Simulation summary

an O vacancy near the interface of SiO2 on the polar faces of 4H-SiC (model 3), 5.3 Å into the amorphous SiO2 from interface 1, the Si face, (0001), of 4H-SiC against SiO2, at a site bonded to 2 Si by TASK (remark: one site in one model; not converged with the cell's size; the same calculation in HSE06 missed its lab check) => +2/0 trap level above the valence band edge of 4H-SiC 0.55 eV